- Mn2SiSe4 in I-42m: PBEsol net magnetic moment 0.00 μB/atom
- CuAgCdSiSe2Te2 in Aem2: PBEsol (remark: doubtful: the gap is so narrow that the bands may be crossed or inverted) calculated band gap 0.12 eV
- Ta$_{2}$Co$_{2}$Ag in #127: HSE06 lowest optical phonon at the zone centre (negative if imaginary) 71.97 cm⁻¹
- TiNbSe$_{2}$Te$_{2}$ in #12: r²SCAN+D3(BJ) mean distance from the Nb site to its 6 nearest neighbours 2.696 Å